mBJ gives AlIn3As3Sb (space group Pmm2, orthorhombic) a calculated minimum direct band gap of 0.572 eV.
r2SCAN gives Sc4GeSe2Te (space group P2/m, monoclinic) a mass per unit volume of 5.100 g/cm³, a mean NN distance of 2.746 Å, an a-axis lattice constant of 6.820 Å, a b of 3.936 Å, a lattice parameter c of 6.915 Å and a β angle of the conventional unit cell of 109.3 °.
PBEsol gives FeIrSrGe2 (space group I-4m2, tetragonal) an average volume per atom of 17.9 A^3/atom.
HSE06 predicts that Pt2CaBaO6 (space group Amm2, orthorhombic) has a calculated minimum direct band gap of 2.651 eV.
rVV10 gives CaO4Br2 (space group Ccce) (on the lattice of SrO4Br2) a min. optical phonon freq. at Γ (imag. as negative) of 70.24 cm^-1.
HSE06 gives SnAg2Cu2Sb (space group P4mm, tetragonal) a min. optical phonon freq. at Γ (imag. as negative) of 56.82 cm^-1.
LDA predicts that PbCl4 (space group C2/c, monoclinic) (at 3 GPa) has a calculated band gap of 1.29 eV.
r2SCAN gives BiAlCdS (space group R3m, rhombohedral) (remark: without LO-TO splitting) a highest phonon wavenumber at q = 0 (without LO–TO splitting) of 407 cm^-1.
PBEsol predicts that NiPtAgW (space group I-4m2, tetragonal) has an average volume per atom of 14.2 A^3/atom.
r2SCAN+D3(BJ)-ATM predicts that Cu3SrS3O (space group Pm, monoclinic) has an electronic DOS in a window of about ±0.4 eV centered on the Fermi energy of 0.311 states/eV per atom.
PBEsol gives Cu2AgPS4 (space group Pmn2_1, orthorhombic) (+0.8% biaxial strain in the (001) plane) (remark: doubtful) a total (electronic + ionic) dielectric constant of 11.0.
HSE06 gives Li2SrCaBi2 (space group P-3m1) an E_form of -0.94 eV atom⁻¹.